Simulation summary

cubic Hf2IrCu [Fm-3m, No. 225], keeping the Hf2FeCu lattice by r2SCAN => mean distance to the nearest neighbour 2.763 Å, mean distance from the Ir site to its 8 nearest neighbours 2.763 Å
tetragonal K2MnCl4Br2 [I4/mmm, No. 139], +2.4% biaxial (001) strain at constant perpendicular cell length by HSE06 => mean distance to the nearest neighbour 2.617 Å, shortest distance from K to its first shell of neighbours 3.619 Å, longest distance from K to its first shell of neighbours 3.637 Å
RbCdAsBr3Cl3 [P1], on the lattice of RbCdSbBr3Cl3 by PBEsol => mean distance to the nearest neighbour 2.671 Å, mean distance from the As site to its 6 nearest neighbours 2.594 Å
SrCuGa2Sn [Imm2], on the lattice of SrAuGa2Sn by PBEsol => mean distance to the nearest neighbour 2.713 Å, mean distance from the Cu site to its 5 nearest neighbours 2.599 Å
cubic CdF2, -2.25% [111] uniaxial strain, lateral dimensions fixed by r2SCAN => mean distance to the nearest neighbour 2.298 Å, shortest distance from Cd to its first shell of neighbours 2.298 Å, longest distance from Cd to its first shell of neighbours 2.330 Å
trigonal HfTi2S6 [P-31m, No. 162], keeping the HfNb2S6 lattice by r2SCAN+D3(BJ) => mean distance to the nearest neighbour 2.434 Å, mean distance from the Ti site to its 6 nearest neighbours 2.424 Å
tetragonal ordered Ba0.5Ca0.5F2 [I41/amd, No. 141], keeping the SrCaF4 lattice by HSE06 => mean distance to the nearest neighbour 2.383 Å, mean distance from the Ba site to its 8 nearest neighbours 2.543 Å
In2AlAs3 [P3m1], on the lattice of In2AlSb3 by r2SCAN => mean distance to the nearest neighbour 2.731 Å, mean distance from the As site to its 4 nearest neighbours 2.784 Å